First-principles data

At the DFT-r2SCAN level, a fluorine interstitial in molybdenum hemicarbide [Pbcn, no. 60] (energetically preferred site, F with 3 Mo and 1 C neighbors, referenced to F$_{2}$ gas) (remark: not checked against measurements) shows a solution energy without ZPE correction of 0.30 eV and an E$_{sol}$ (with ZPE) of 0.32 eV.